First-principles data

Compound, System, Theory, Remark, Result
4H-SiC(11-20) slab with the remaining surface sites capped by H atoms, "reaction SiCl3CH3(g) → SiCl2CH3* + Cl* (dissociative adsorption; SiCl2CH3 goes to the C atom and Cl to the Si atom) at two bonded surface atoms (bare Si and bare C), 1.07 nm² supercell", HSE06-D3(BJ)//r2SCAN+rVV10 with a ωB97M-V cluster correction, r2SCAN+rVV10 missed its lab check on barriers, activation barrier (from the adsorbed state) 0.51 eV; transition-state energy (relative to the separated reactants) -0.26 eV; reverse barrier 1.45 eV; overall barrier (largest rise from any state to a later one) 0.51 eV
otherwise Cl-covered Ge(001)-2×1, "reaction BCl3(g) → BCl2* + Cl* (dissociative adsorption) at the two atoms of one dimer (bare Ge and bare Ge), 2.56 nm² cell", RPBE//r2SCAN+rVV10, r2SCAN+rVV10 missed its lab check on barriers; a barrierless path may exist, activation barrier (from the adsorbed state) 0.27 eV; transition-state energy (relative to the separated reactants) 0.52 eV; reverse barrier 0.46 eV; overall barrier (largest rise from any state to a later one) 0.52 eV
β-Si3N4(10-10) with 4.5 NH2 and 4.5 NH per nm², "reaction N-H* + WF6 → N-WF5* + HF (first ligand exchange), 1.32 nm² cell", HSE06-D3(BJ)//r2SCAN+rVV10, r2SCAN+rVV10 missed its lab check on barriers; other bonds change too, "activation barrier (from the adsorbed state) 0.91 eV; transition-state energy (relative to the separated reactants) -0.32 eV; reverse barrier (from the adsorbed products) 1.31 eV; overall barrier (largest rise from any state to a later one, desorption included) 0.91 eV"
clean (110) surface of GaP, "reaction As(CH3)3(g) → As(CH3)2* + CH3* (dissociative adsorption; As(CH3)2 goes to the P atom and CH3 to the Ga atom) at two bonded surface atoms (bare Ga and bare P), 1.25 nm² supercell", HSE06-D3(BJ)//r2SCAN+rVV10, r2SCAN+rVV10 missed its lab check on barriers; a higher saddle may lie on the way, activation barrier (from the adsorbed state) 2.68 eV; transition-state energy (relative to the separated reactants) 1.19 eV; reverse barrier 2.69 eV
(110) face of InAs with no preadsorbed species, "etch step HF(g) → F (on 1 In) + H (on 1 As) (HF splitting its H-F bond, starting over In and As), 1.57 nm² surface cell", RPBE//r2SCAN+rVV10, not checked against measurements, activation barrier (from the adsorbed state) 0.45 eV; transition-state energy (relative to the separated reactants) 0.21 eV; reverse barrier 0.31 eV
adsorbate-free hexagonal La2O3(0001) surface, "ligand transfer O* + SF4 → O-SF3* + F*, which hands F to a top La atom (originally bonded to 6 O), 1.20 nm² surface cell", ωB97M-V//r2SCAN+rVV10, not checked against measurements, activation barrier (from the adsorbed state) 0.01 eV; transition-state energy (relative to the separated reactants) -1.28 eV; reverse barrier 0.55 eV
bare AlN(10-10) surface, "reaction Ga(C2H5)3(g) → Ga(C2H5)2* + C2H5* (dissociative adsorption; Ga(C2H5)2 goes to the N atom and C2H5 to the Al atom) at two top atoms that face each other across a trough (bare Al and bare N), 1.23 nm² surface cell", ωB97M-V//r2SCAN+rVV10, r2SCAN+rVV10 missed its lab check on barriers; a higher saddle may lie on the way, activation barrier (from the adsorbed state) 0.63 eV; transition-state energy (relative to the separated reactants) -2.09 eV; reverse barrier 0.33 eV
clean Si(001)-(2×1) surface, "reaction SnH4(g) → SnH3* + H* (dissociative adsorption) at the two atoms of one dimer (bare Ge and bare Ge), 2.36 nm² surface cell", rev-vdW-DF2//r2SCAN+rVV10, r2SCAN+rVV10 missed its lab check on barriers, activation barrier (from the adsorbed state) 0.35 eV
Ta(110) with 4.9 Cl per nm² on its terrace, "etch step *TaOCl + *Cl → TaOCl2(g) (the Ta is an adatom, and takes Cl from the terrace), 1.23 nm² cell", rev-vdW-DF2//r2SCAN+rVV10, not checked against measurements, activation barrier 0.48 eV; reverse barrier (from an intermediate) 0.24 eV
Pd(111) at a terrace loading of 1.0 Cl/nm², "etch step *Pd + *Cl → PdCl(g) (the Pd is an adatom, and takes Cl from the terrace), 1.05 nm² surface cell", rev-vdW-DF2//r2SCAN+rVV10, not checked against measurements; its electronic state is in doubt; the saddle may be that of another motion, activation barrier 0.08 eV; reverse barrier (from the adsorbed products) 0.06 eV
bare (001) surface of monoclinic ZrO2, "etch step CF3I(g) → CF3 (on 1 O and 1 Zr) + I (on 2 Zr), with the surface's O-Zr formed (CF3I breaking its C-I bond), 1.07 nm² surface cell", HSE06-D3(BJ)//r2SCAN+rVV10, "not checked against measurements; the surface is metastable, as it has a lower form", activation barrier (from the adsorbed state) 1.88 eV; transition-state energy (relative to the separated reactants) 1.11 eV; reverse barrier 4.00 eV; overall barrier (largest rise from any state to a later one) 1.88 eV
amorphous SiO2 with a surface OH density of 4.1 nm⁻², "reaction O-H* + O-Y(OH)2* → (O)2Y(OH)* + H2O (condensation; following O-H* + YCp3 → O-Y(C5H5)2* + CpH and then O-Y(C5H5)2* + H2O → O-Y(C5H5)(OH)* + CpH and then O-Y(C5H5)(OH)* + H2O → O-Y(OH)2* + CpH; the grafted Y is bonded to two O and one OH of the surface), 1.45 nm² supercell", RPBE//r2SCAN+rVV10, "not checked against measurements; a surface group had already gained or lost an atom, unlike in the equation; may be largely strain; one patch of a glass that a learned potential made; the starting fragment isn't quite the equation's", "activation barrier (largest rise from a minimum to a saddle) 0.30 eV; reverse barrier (from the adsorbed products) 0.22 eV; overall barrier (largest rise from any state to a later one, desorption included) 0.67 eV"
hydroxylated rutile SnO2(110) with 4.7 terminal OH and 4.7 bridging OH per nm², "reaction O-H* + O-SnMe3* → (O)2SnMe2* + CH4 (later ligand exchange; following O-H* + SnMe4 → O-SnMe3* + CH4; the grafted Sn is bonded to one O of the surface), 1.29 nm² surface cell", RPBE//r2SCAN+rVV10, r2SCAN+rVV10 missed its lab check on barriers; sensitive to the slab's thickness, activation barrier 1.13 eV; reverse barrier (from the adsorbed products) 1.61 eV
"NH2/H-terminated Si(100)-(2×1) (one of each per dimer, all NH2 on one side of the row)", "etch step (*Si)2(*SiH)Si(NH2) + HF(g) + HF(g) → (*Si)(*SiH)SiF(NH2) + *SiH + HF(g) (HF breaking the Si-Si back bond, with a second HF as the proton's relay), 1.18 nm² surface cell", HSE06-D3(BJ)//r2SCAN+rVV10 with a ωB97M-V cluster correction, r2SCAN+rVV10 missed its lab check on barriers; a higher saddle may lie on the way; a lower path may exist; the relay never takes the proton, activation barrier (from the adsorbed state) 2.26 eV; transition-state energy (relative to the separated reactants) 0.74 eV; reverse barrier (from an intermediate) 1.92 eV
H-terminated diamond(110), "reaction H(g) + H* → H2(g) (abstraction by a radical) at a surface C atom, 1.07 nm² surface cell", r2SCAN+rVV10, this method missed its lab check on barriers, "activation barrier (from the adsorbed state) 0.03 eV; transition-state energy (relative to the separated reactants) -0.09 eV; reverse barrier (from the adsorbed products) 0.47 eV; overall barrier (largest rise from any state to a later one, desorption included) 0.09 eV"
hydroxylated α-Al2O3(0001) surface with 15.3 nm⁻² of bridging OH, "reaction O-H* + (O)2SiCl2* → (O)3SiCl* + HCl (later ligand exchange; following O-H* + SiCl4 → O-SiCl3* + HCl and then O-H* + O-SiCl3* → (O)2SiCl2* + HCl; the grafted Si is bonded to two O of the surface), 1.37 nm² supercell", rev-vdW-DF2//r2SCAN+rVV10, r2SCAN+rVV10 missed its lab check on barriers, "activation barrier 0.38 eV; reverse barrier (from the adsorbed products) 0.23 eV; overall barrier (largest rise from any state to a later one, desorption included) 0.58 eV"
otherwise H-covered Ge(001)-2×1, "reaction SiH2Cl2(g) → SiH2Cl* + Cl* (dissociative adsorption; SiH2Cl goes to the Ge atom and Cl to the Ga atom) at the two atoms of one dimer (bare Ge and bare Ga), 2.56 nm² cell", rev-vdW-DF2//r2SCAN+rVV10, r2SCAN+rVV10 missed its lab check on barriers, activation barrier (from the adsorbed state) 0.51 eV; transition-state energy (relative to the separated reactants) 0.08 eV; reverse barrier 1.25 eV; overall barrier (largest rise from any state to a later one) 0.51 eV
"TiN(111), with a full layer of NH in the places of the next N", "reaction N-H* + Ta(NMe2)5 → N-Ta(NMe2)4* + HNMe2 (first ligand exchange), 0.93 nm² surface cell", RPBE//r2SCAN+rVV10, r2SCAN+rVV10 missed its lab check on barriers; crowded by its periodic images; the path was followed in a higher electronic state, activation barrier (from the adsorbed state) 3.64 eV; transition-state energy (relative to the separated reactants) 4.22 eV; reverse barrier (from an intermediate) 0.50 eV
pristine β-Ga2O3(010), "etch step (*F)(*O)2(*OH)GaF2 → the surface without it + GaF3(g) (GaF3 leaving; once the site has reacted with 3 HF), 1.37 nm² surface cell", rev-vdW-DF2//r2SCAN+rVV10, "not checked against measurements; it's only for a move to another site; the saddle may be that of another motion; the surface is metastable, as it has a lower form", activation barrier 1.69 eV; reverse barrier (from the adsorbed products) 1.03 eV
MgSiO3 with an amorphous structure, "reaction Si-O + H2 → Si-H + H-O of one molecule with one Si-O bond, average of 3 typical bonds", r2SCAN on r2SCAN+rVV10 geometries, "barely checked against measurements; a learned potential made the glass; probably about 0.2 eV too low, to judge by coupled cluster on molecules; the search is unsure in glasses with a metal; at some sites a higher saddle may lie on the way; at some sites it includes the molecule's move from another atom, where it may react more easily", activation barrier (from the molecule's lowest state beside the bond) 2.07 eV
"amorphous Si2N2O with 1.7 NH2, 3.4 OH and 3.4 NH per nm²", "etch step (*O)2Si(OH)2 + H2O(g) + H2O(g) → (*O)Si(OH)3 + *OH + H2O(g) (H2O breaking the Si-O back bond, with a second H2O as the proton's relay; once the site has reacted with 1 H2O), at the Si that starts bonded to O at 1.61, O at 1.62, O at 1.64 and O at 1.65 Å, whose 1.65 Å bond breaks, 1.18 nm² cell", r2SCAN+rVV10, "this method missed its lab check on barriers; a higher saddle may lie on the way; its edge-sharing tetrahedra may be unusually reactive; one patch of a glass that a learned potential made; one site of one small amorphous model; the reference surface relaxed to a lower form; the surface is metastable, as it has a lower form", activation barrier (from the adsorbed state) 1.38 eV; transition-state energy (relative to the separated reactants) -0.11 eV; reverse barrier (from the adsorbed products) 1.21 eV
otherwise uncovered (110) surface of AlSb, "reaction AsH3(g) + CH3* → AsH2* + CH4(g) (exchange with a surface group; the molecule's H atom bonds to the surface group's C atom, and the rest of the molecule stays on the surface) at a surface Al atom, with an H-terminated Sb neighbour, 1.61 nm² supercell", r2SCAN+rVV10, not checked against measurements, activation barrier (from the adsorbed state) 0.99 eV; transition-state energy (relative to the separated reactants) 0.11 eV; reverse barrier (from the adsorbed products) 1.12 eV
anatase TiO2(001) surface hydroxylated with 4.7 singly coordinated (terminal) OH per nm², "reaction O-H* + TiCp2Me2 → O-Ti(C5H5)2Me* + CH4 (first ligand exchange), 1.28 nm² surface cell", HSE06-D3(BJ)//r2SCAN+rVV10, r2SCAN+rVV10 missed its lab check on barriers, "activation barrier (from the adsorbed state) 0.41 eV; transition-state energy (relative to the separated reactants) -0.53 eV; reverse barrier (from the adsorbed products) 2.17 eV; overall barrier (largest rise from any state to a later one, desorption included) 0.41 eV"
otherwise bare GaN(10-10) surface with one Si in the nearest same-type top site not bonded to the site, "reaction H* + H* → H2(g) (recombinative desorption) at two bonded surface atoms (Ga-H and N-H), 1.32 nm² surface cell", rev-vdW-DF2//r2SCAN+rVV10, r2SCAN+rVV10 missed its lab check on barriers, activation barrier 2.39 eV; reverse barrier (from the adsorbed products) 0.76 eV